Relaxed structures from a DFT study of Au on Co's site at the basal ⟨a⟩ edge dislocation in Co (P63/mmc)

They can include metastable forms and reference structures, such as a clean host or a free molecule. Learned potentials proposed many of the starting structures, and made any amorphous part.

The defect in the perfect supercell (AuCo255, net moment 421.5 μB), relaxed in RPBE with the first 22 atoms held:
256
Lattice="20.1267 0 0 10.0633 16.312 0 0 0 8.7151" pbc="T T T"
Co 8.805 6.117 0.726
Co 11.321 6.117 0.726
Co 18.869 10.195 0.726
Co 21.385 10.195 0.726
Co 10.063 0 1.453
Co 10.063 4.078 1.453
Co 20.127 12.234 1.453
Co 10.063 2.039 2.905
Co 10.063 6.117 2.905
Co 20.127 10.195 2.905
Co 20.126 14.273 2.905
Co 8.805 6.117 5.084
Co 11.321 6.117 5.084
Co 18.869 10.195 5.084
Co 21.385 10.195 5.084
Co 10.063 0 5.81
Co 10.063 4.078 5.81
Co 20.127 12.234 5.81
Co 10.063 2.039 7.263
Co 10.063 6.117 7.263
Co 20.127 10.195 7.263
Co 20.126 14.273 7.263
Co 3.795 2.048 0.726
Co 6.301 2.041 0.726
Co 8.809 2.04 0.726
Co 11.319 2.04 0.726
Co 13.827 2.041 0.726
Co 16.334 2.047 0.727
Co 1.303 2.108 0.709
Co 18.826 2.107 0.71
Co 3.778 6.123 0.726
Co 6.291 6.118 0.726
Co 13.836 6.118 0.727
Co 16.35 6.123 0.726
Co 18.866 6.125 0.728
Co 21.388 6.126 0.727
Co 6.287 10.19 0.726
Co 8.803 10.187 0.727
Co 11.325 10.187 0.728
Co 13.841 10.189 0.726
Co 16.355 10.194 0.727
Co 23.9 10.195 0.726
Co 11.365 14.206 0.709
Co 28.89 14.208 0.709
Co 13.858 14.264 0.727
Co 16.364 14.271 0.726
Co 18.873 14.272 0.726
Co 21.382 14.272 0.726
Co 23.891 14.271 0.726
Co 26.397 14.265 0.727
Co 2.596 -0.002 1.443
Co 17.532 0 1.442
Au 0.001 0.001 1.454
Co 5.058 0 1.452
Co 7.559 0 1.453
Co 12.567 0 1.453
Co 15.068 0 1.453
Co 2.525 4.088 1.456
Co 5.037 4.082 1.453
Co 7.549 4.079 1.452
Co 12.575 4.079 1.452
Co 15.087 4.082 1.452
Co 17.6 4.088 1.456
Co 20.126 4.104 1.453
Co 5.03 8.156 1.453
Co 7.545 8.153 1.453
Co 10.062 8.155 1.452
Co 12.578 8.153 1.453
Co 15.094 8.156 1.453
Co 17.609 8.158 1.453
Co 20.125 8.157 1.452
Co 22.642 8.159 1.453
Co 10.062 12.208 1.453
Co 12.588 12.223 1.456
Co 15.101 12.229 1.453
Co 17.613 12.232 1.452
Co 22.639 12.232 1.452
Co 25.151 12.23 1.453
Co 27.664 12.224 1.456
Co 2.528 2.043 2.912
Co 5.04 2.041 2.905
Co 7.553 2.04 2.905
Co 12.575 2.04 2.905
Co 15.088 2.041 2.905
Co 17.6 2.043 2.912
Co 5.033 6.119 2.906
Co 7.548 6.116 2.905
Co 12.579 6.116 2.905
Co 15.094 6.118 2.906
Co 17.61 6.128 2.908
Co 20.127 6.126 2.91
Co 22.645 6.128 2.907
Co 7.546 10.185 2.908
Co 10.064 10.187 2.91
Co 12.581 10.185 2.908
Co 15.096 10.194 2.906
Co 17.612 10.196 2.906
Co 22.642 10.196 2.905
Co 25.158 10.194 2.906
Co 12.591 14.27 2.912
Co 15.104 14.271 2.905
Co 17.616 14.272 2.905
Co 22.638 14.272 2.905
Co 25.151 14.271 2.905
Co 27.664 14.27 2.912
Co 20.127 2.106 2.956
Co 10.064 14.208 2.957
Co 3.793 0 3.632
Co 6.3 0 3.631
Co 8.808 0 3.632
Co 11.317 0 3.632
Co 13.825 0 3.631
Co 16.332 0 3.632
Co 3.777 4.082 3.631
Co 6.292 4.079 3.631
Co 8.805 4.078 3.631
Co 11.319 4.078 3.631
Co 13.833 4.079 3.631
Co 16.347 4.082 3.631
Co 18.86 4.088 3.636
Co 21.391 4.088 3.636
Co 6.287 8.153 3.632
Co 8.803 8.153 3.631
Co 11.32 8.153 3.631
Co 13.836 8.153 3.631
Co 16.351 8.158 3.631
Co 18.867 8.159 3.631
Co 21.384 8.159 3.631
Co 23.9 8.159 3.632
Co 8.797 12.224 3.636
Co 11.327 12.224 3.636
Co 13.841 12.23 3.631
Co 16.355 12.233 3.631
Co 18.869 12.233 3.631
Co 21.382 12.233 3.631
Co 23.896 12.233 3.631
Co 26.411 12.23 3.631
Co 1.29 -0.001 3.7
Co 18.835 -0.001 3.699
Co 1.266 2.049 5.101
Co 3.783 2.042 5.083
Co 6.297 2.04 5.083
Co 8.808 2.04 5.084
Co 11.319 2.04 5.083
Co 13.832 2.04 5.083
Co 16.345 2.042 5.083
Co 18.862 2.049 5.102
Co 3.776 6.12 5.084
Co 6.291 6.117 5.084
Co 13.836 6.117 5.084
Co 16.352 6.12 5.085
Co 18.869 6.124 5.089
Co 21.386 6.124 5.089
Co 6.288 10.192 5.084
Co 8.806 10.188 5.089
Co 11.322 10.188 5.089
Co 13.839 10.192 5.085
Co 16.354 10.195 5.084
Co 23.9 10.196 5.084
Co 8.799 14.264 5.102
Co 11.329 14.264 5.101
Co 13.847 14.27 5.083
Co 16.36 14.272 5.083
Co 18.872 14.272 5.084
Co 21.383 14.272 5.083
Co 23.895 14.272 5.083
Co 26.408 14.27 5.083
Co -0.001 0 5.819
Co 2.539 0 5.811
Co 5.045 0 5.808
Co 7.554 0 5.81
Co 12.571 0 5.809
Co 15.08 0 5.808
Co 17.586 0 5.811
Co 2.521 4.086 5.81
Co 5.034 4.08 5.809
Co 7.549 4.078 5.81
Co 12.576 4.079 5.809
Co 15.09 4.08 5.809
Co 17.604 4.086 5.81
Co 20.126 4.087 5.811
Co 5.03 8.156 5.81
Co 7.545 8.153 5.809
Co 10.062 8.152 5.809
Co 12.579 8.153 5.809
Co 15.093 8.156 5.81
Co 17.608 8.159 5.809
Co 20.125 8.159 5.809
Co 22.642 8.159 5.809
Co 7.541 12.226 5.81
Co 10.062 12.225 5.811
Co 12.584 12.226 5.81
Co 15.098 12.232 5.809
Co 17.612 12.233 5.81
Co 22.64 12.233 5.809
Co 25.154 12.232 5.809
Co 2.533 2.049 7.26
Co 5.042 2.042 7.262
Co 7.553 2.04 7.262
Co 12.574 2.041 7.262
Co 15.086 2.042 7.262
Co 17.595 2.049 7.26
Co 20.128 2.045 7.264
Co 5.034 6.118 7.262
Co 7.548 6.116 7.263
Co 12.579 6.116 7.263
Co 15.093 6.118 7.263
Co 17.608 6.124 7.264
Co 20.127 6.128 7.266
Co 22.647 6.124 7.264
Co 7.545 10.188 7.264
Co 10.064 10.184 7.266
Co 12.583 10.188 7.264
Co 15.098 10.194 7.263
Co 17.612 10.196 7.263
Co 22.642 10.196 7.263
Co 25.156 10.194 7.262
Co 10.064 14.268 7.265
Co 12.596 14.263 7.26
Co 15.106 14.27 7.262
Co 17.617 14.272 7.262
Co 22.638 14.272 7.262
Co 25.149 14.27 7.262
Co 27.658 14.264 7.26
Co 1.311 0 7.936
Co 18.814 -0.001 7.937
Co 3.801 0 7.985
Co 6.302 0 7.988
Co 8.808 0 7.989
Co 11.316 0 7.988
Co 13.822 0 7.988
Co 16.324 0 7.985
Co 3.778 4.085 7.989
Co 6.292 4.08 7.989
Co 8.806 4.079 7.989
Co 11.319 4.079 7.988
Co 13.832 4.08 7.988
Co 16.347 4.085 7.989
Co 18.865 4.089 7.982
Co 21.386 4.089 7.982
Co 6.288 8.155 7.989
Co 8.803 8.153 7.988
Co 11.32 8.153 7.987
Co 13.836 8.155 7.988
Co 16.351 8.157 7.989
Co 18.867 8.159 7.988
Co 21.384 8.159 7.988
Co 23.9 8.157 7.989
Co 8.802 12.223 7.982
Co 11.323 12.223 7.982
Co 13.841 12.226 7.989
Co 16.355 12.232 7.989
Co 18.869 12.233 7.989
Co 21.382 12.233 7.989
Co 23.896 12.232 7.988
Co 26.41 12.227 7.989
